Calculated properties

## hexagonal La₂O₃(0001), originally bare, with an adsorbed HF density of 11.6 nm⁻², in-plane supercell area: 1.20 nm2
r2SCAN+rVV10 results
remark: a rebuilt layer, which a real surface needn't reach
pre-modification mean Bader charge, lifted surface O bonded to 2 added H: -1.40 e
mean Bader charge on the modified surface, lifted O bonded to 2 added H: -1.26 e
O–La bond length before modification, averaged over the intact back bonds of raised surface O bonded to 2 added H: 2.533 Å
average post-modification O–La bond distance over the unbroken backbonds of lifted surface O coordinated to 2 added H: 2.641 Å

## hydrogen interstitial (H_i) in a-In-Hf-Zn-O with In:Hf:Zn = 3:1:2
HISS results
remark: a learned potential made the glass; not checked against measurements
σ[ε(+1/-1)] across samples (lowest-energy site for each q, only the hydride for q = -1): 0.16 eV

## single Hf adatom at a triangular-microfacet step edge (B step) on the (111) face of Au
r2SCAN+rVV10 results
remark: this method missed its lab check on barriers; it may sink or react before it hops
diffusion barrier for hops on the terrace above the step: 0.088 eV

## IrCp adsorbed on Ir(111) precovered with 3.9 N per nm², 1.03 nm² cell
optB88-vdW//rev-vdW-DF2 results
remark: the same calculation in rev-vdW-DF2 missed its lab check on clean surfaces
formation energy, ΔE_form, using solid Ir, CH₄ gas and H₂ gas as references: 5.02 eV
change in E_ads with respect to the pristine surface (positive = less strongly bound): 0.14 eV

## amorphous In-Ga-Zn oxide (In:Ga:Zn = 5:1:6), Zn atom (bonded to 4 O; 2.83 Å from the defect) at an O vacancy holding two H (charge 0; as one H on metal and a hydroxyl; the missing O was bonded to 2 In and 1 Ga; nearest metals Ga at 1.9 Å, In at 2.3 Å, In at 2.5 Å, Zn at 3.2 Å and Zn at 3.8 Å)
LAK on r2SCAN geometries results
remark: such values missed their lab check; a learned potential made the glass; it may ionize in a larger cell
⁶⁷Zn quadrupole coupling constant (C_Q): 27.4 MHz

## aqueous-phase [Ce(C₂H₇O₇P₂)(H₂O)₆]2+, square antiprismatic, doublet, ligand bound by 2 phosphoryl O, protonated at alcohol O and phosphoryl O ×3; ligand, in any protonation state: 1-hydroxyethane-1,1-diphosphonate
ωB97M-V/SMD//B3LYP-D4 with no outer waters results
highest occupied orbital eigenvalue ε_H: -9.085 eV
orbital energy of the possibly diffuse LUMO: 0.273 eV
solvation free energy (continuum model): -919.2 kJ/mol
electric dipole moment with respect to the center of mass: 22.35 D

## hexagonal titanium aluminum nitride Ti₂AlN [P6₃/mmc], lanthanum diffusing by the vacancy mechanism, substitutional on the Al site, paired with V_Al
r²SCAN results
remark: this method missed its lab check
Q at fixed vacancy concentration: 0.08 eV

## otherwise clean Ge(111)-2×2 with adatoms, reaction F* + H* → HF(g) (recombinative desorption) at an adatom and the nearest rest atom (Ge-F and Ge-H), 1.66 nm² simulation cell
transition-state theory on rev-vdW-DF2//r2SCAN+rVV10 results
remark: r2SCAN+rVV10 missed its lab check on barriers
log10 of the rate constant in s⁻¹ at 300 °C: 4.0
log10 of the rate constant in s⁻¹ at 400 °C: 5.4
log10 of the rate constant in s⁻¹ at 500 °C: 6.4

## O interstitial in amorphous In-Zn-O (In:Zn = 5:1), site hosting a peroxo group at defect charge 0, one O having In neighbors at 2.26 and 2.33 Å, its partner Zn at 2.06 Å and In at 2.29 and 2.36 Å
r²SCAN results
remark: a learned potential made the glass; not checked against measurements, and a related check on crystals missed; one site in one model; includes a lasting rearrangement of the glass
(0/2-) charge transition level above the VBM: 0.32 eV

## CH3O adsorbed on Mo(110) precovered with 1.1 PhMe per nm², 1.75 nm² cell
r2SCAN+rVV10//rev-vdW-DF2 results
remark: the same calculation in rev-vdW-DF2 missed its lab check on clean surfaces
ΔE_f (vs. CH₄(g), H₂O(g), H₂(g)): -0.50 eV

## Cl-terminated Ge(001)-(2×1), reaction P(SiH3)3(g) + Cl* → P(SiH3)2* + SiH3Cl(g) (exchange with a surface group; the two bonds swap partners) at a surface Sn atom next to Ge, 2.56 nm² simulation cell
transition-state theory on r2SCAN+rVV10 results
remark: not checked against measurements
log10(rate/s⁻¹) per free site from the gas at 1 Torr, 300 °C: -3.5
log10(rate/s⁻¹) per free site from the gas at 1 Torr, 400 °C: -3.1
log10(rate/s⁻¹) per free site from the gas at 1 Torr, 500 °C: -2.8
log10 of the rate constant in s⁻¹ from the adsorbed state at 300 °C: 5.8
log10 of the rate constant in s⁻¹ from the adsorbed state at 400 °C: 6.7
log10 of the rate constant in s⁻¹ from the adsorbed state at 500 °C: 7.5

## gaseous BMe2(iPr), name: isopropyldimethylborane
G0W0@ωB97X-D3(BJ)//ωB97X-D3(BJ) results
remark: not checked against measurements
vertical ionization energy from occupied level 12 (counted from the HOMO, degenerate levels as one): 22.1 eV
vertical ionization energy from occupied level 13 (counted from the HOMO, degenerate levels as one): 22.8 eV
vertical ionization energy from occupied level 14 (counted from the HOMO, degenerate levels as one): 24.7 eV